Computed values

[DFT-r2SCAN] C-doped a-Hf0.50Si0.50/Si contact sample 3 (dopant on Si site 2, layer 1, coordination: 3 Hf + 3 Si): dopant-induced volume change ΔV = -9.00 Å³, E_res after dopant removal = 0.0012 eV, residual volume change after dopant removal (absolute value) = 0.45 Å³
[DFT-r2SCAN] Sb for Si in plane 1 (site 2, with 2 Ge and 2 Si as neighbours) at a contact of amorphous Ti0.50(Si,Ge)0.50 on Si0.5Ge0.5, sample 11: dopant-induced volume change ΔV = 10.2 Å³, E_res after dopant removal = 0.00051 eV, residual volume change after dopant removal (absolute value) = 0.027 Å³
[DFT-r2SCAN] a-Ni0.50Si0.50/Si (contact sample 1, dopant: As_Si, plane 4, site 1, NN: 4 Si): dopant-induced volume change ΔV = 2.20 Å³, E_res after dopant removal = 0.00024 eV, residual volume change after dopant removal (absolute value) = 0.22 Å³
[DFT-r2SCAN] Al for Si in the film (site 5, with 6 Ti and 2 Si as neighbours) at a contact of amorphous Ti0.50Si0.50 on Si, sample 6: dopant-induced volume change ΔV = 0.816 Å³, E_res after dopant removal = 0.00060 eV, residual volume change after dopant removal (absolute value) = 0.16 Å³
[DFT-r2SCAN] Sn for Si in plane 5 (site 1, with 4 Si as neighbours) at a contact of amorphous Mo0.33Si0.67 on Si, sample 3: dopant-induced volume change ΔV = 7.35 Å³, E_res after dopant removal = 0.00034 eV, residual volume change after dopant removal (absolute value) = 0.14 Å³
[DFT-r2SCAN] Al for Si in the film (site 11, with 7 Ti and 2 Si as neighbours) at a contact of amorphous Ti0.50(Si,Ge)0.50 on Si0.5Ge0.5, sample 7: dopant-induced volume change ΔV = 2.74 Å³, E_res after dopant removal = 0.00041 eV, residual volume change after dopant removal (absolute value) = 0.19 Å³
[DFT-r2SCAN] a-Ti0.50Si0.50/Si (contact sample 5, dopant: B_Si, plane 3, site 1, NN: 4 Si): dopant-induced volume change ΔV = -10.4 Å³, E_res after dopant removal = 0.00055 eV, residual volume change after dopant removal (absolute value) = 0.096 Å³
[DFT-r2SCAN] sample 4 of Si0.5Ge0.5 contacted by amorphous Ti0.33(Si,Ge)0.67 with the Si atom at site 1 of plane 3 (adjacent to 3 Ge and 1 Si) replaced by S: dopant-induced volume change ΔV = 3.09 Å³, E_res after dopant removal = 0.0028 eV, residual volume change after dopant removal (absolute value) = 0.12 Å³
[DFT-r2SCAN] In for Si in the film (site 10, with 4 Ti and 3 Si as neighbours) at a contact of amorphous Ti0.50Si0.50 on Si, wide sample 10: dopant-induced volume change ΔV = 10.4 Å³, E_res after dopant removal = 0.00018 eV, residual volume change after dopant removal (absolute value) = 0.36 Å³
[DFT-r2SCAN] wide model 3 of the a-Ti0.50(Si,Ge)0.50/Si0.5Ge0.5 interface with Se_Ge in plane 4 (site 7, first shell of 1 Ge and 3 Si): dopant-induced volume change ΔV = 14.2 Å³, E_res after dopant removal = 0.00087 eV, residual volume change after dopant removal (absolute value) = 0.083 Å³
[DFT-r2SCAN] B substituting for Ge in plane 1 at the interface of amorphous Ti0.50(Si,Ge)0.50 on Si0.5Ge0.5 (site 3, with 4 Ti, 2 Ge and 1 Si neighbors, sample 4): dopant-induced volume change ΔV = -10.2 Å³, E_res after dopant removal = 0.00050 eV, residual volume change after dopant removal (absolute value) = 0.42 Å³
[DFT-r2SCAN] B-doped a-Pt0.50Si0.50/Si contact sample 2 (dopant on Si site 1, layer 1, coordination: 2 Pt + 2 Si): dopant-induced volume change ΔV = -13.9 Å³, E_res after dopant removal = -0.044 eV, residual volume change after dopant removal (absolute value) = 1.6 Å³
[DFT-r2SCAN] a-Ti0.50Si0.50/Si (contact sample 11, dopant: As_Si, plane 5, site 1, NN: 4 Si): dopant-induced volume change ΔV = 2.31 Å³, E_res after dopant removal = 0.00067 eV, residual volume change after dopant removal (absolute value) = 0.079 Å³
[DFT-r2SCAN] P for Ge in the film (site 6, with 5 Ti, 1 Ge and 1 Si as neighbours) at a contact of amorphous Ti0.50(Si,Ge)0.50 on Si0.5Ge0.5, wide sample 4: dopant-induced volume change ΔV = 0.108 Å³, E_res after dopant removal = 0.00075 eV, residual volume change after dopant removal (absolute value) = 0.00061 Å³
[DFT-r2SCAN] a-Ni0.50Si0.50/Si (contact sample 4, dopant: Sb_Si, plane 5, site 3, NN: 4 Si): dopant-induced volume change ΔV = 8.18 Å³, E_res after dopant removal = 0.00028 eV, residual volume change after dopant removal (absolute value) = 0.033 Å³
[DFT-r2SCAN] a-Ti0.50Si0.50/Si contact sample 23 with interstitial Sb in the film (site 1, neighbors: 4 Ti, 5 Si): dopant-induced volume change ΔV = 16.3 Å³, E_res after dopant removal = 0.00036 eV, residual volume change after dopant removal (absolute value) = 0.0070 Å³
[DFT-r2SCAN] Se for Si in plane 1 (site 1, with 4 Si as neighbours) at a contact of amorphous Ni0.50Si0.50 on Si, sample 3: dopant-induced volume change ΔV = 5.57 Å³, E_res after dopant removal = 0.0015 eV, residual volume change after dopant removal (absolute value) = 0.41 Å³
[DFT-r2SCAN] Sn-doped a-Ti0.50Si0.50/Si contact sample 1 (dopant on Si site 4, layer 1, coordination: 4 Ti + 3 Si): dopant-induced volume change ΔV = 12.5 Å³, E_res after dopant removal = 0.11 eV, residual volume change after dopant removal (absolute value) = 3.0 Å³
[DFT-r2SCAN] Al for Si in plane 2 (site 3, with 4 Si as neighbours) at a contact of amorphous Zr0.50Si0.50 on Si, sample 1: dopant-induced volume change ΔV = -0.619 Å³, E_res after dopant removal = 0.0014 eV, residual volume change after dopant removal (absolute value) = 0.23 Å³
[DFT-r2SCAN] C dopant in a void of the amorphous Ti0.33Si0.67 contact layer on Si (sample 4, site 1, no neighboring atoms): dopant-induced volume change ΔV = -4.27 Å³, E_res after dopant removal = 0.00065 eV, residual volume change after dopant removal (absolute value) = 0.14 Å³
[DFT-r2SCAN] a-Ti0.33(Si,Ge)0.67/Si0.5Ge0.5 contact sample #2 with Si-site Sn (plane 1, site #2, neighbors 1 × Ti, 2 × Ge, 2 × Si): dopant-induced volume change ΔV = 7.85 Å³, E_res after dopant removal = 0.00041 eV, residual volume change after dopant removal (absolute value) = 0.051 Å³
[DFT-r2SCAN] a-Ti0.50Ge0.50/Ge (contact sample 2, dopant: P_Ge, plane 3, site 1, NN: 4 Ge): dopant-induced volume change ΔV = 1.95 Å³, E_res after dopant removal = 0.00081 eV, residual volume change after dopant removal (absolute value) = 0.022 Å³
[DFT-r2SCAN] Ga_Ge at the a-Ti0.50(Si,Ge)0.50/Si0.5Ge0.5 contact (plane 3, site 4, 2 Ge + 2 Si neighbours, sample 1): dopant-induced volume change ΔV = -0.499 Å³, E_res after dopant removal = 0.00082 eV, residual volume change after dopant removal (absolute value) = 0.12 Å³
[DFT-r2SCAN] a-Ti0.50Ge0.50/Ge contact sample 2 with interstitial C in the film (site 1, neighbors: 3 Ti, 1 Ge): dopant-induced volume change ΔV = 1.11 Å³, E_res after dopant removal = 0.00033 eV, residual volume change after dopant removal (absolute value) = 0.14 Å³